Compound, Symmetry, System, Method, Remark, Hf-177 isotropic HFCC [MHz], b(¹⁷⁷Hf) in A∥ = a + 2b [MHz]
monoclinic hafnium dioxide, "P2₁/c, No. 14", "aluminum on the hafnium site paired with nitrogen on the oxygen site, charge +3, spin 1/2, on the O site with 3 Hf at a mean 2.08 Å, about C1 symmetry, nucleus: Hf with 7 O at 2.02 to 2.38 Å, 3.36 Å from the atom with the most spin", PBEsol on HSE06 geometries, the isotropic part lacks core polarization, 8.16, 1.01